Calculated properties

Task: estimate the rVV10 result for monoclinic C10H10O2S2 (C2/c, #15) ((010) in-plane biaxial strain of +0.75%) (remark: doubtful).
Answer: hole effective mass (harmonic mean over directions) 3.381 m_0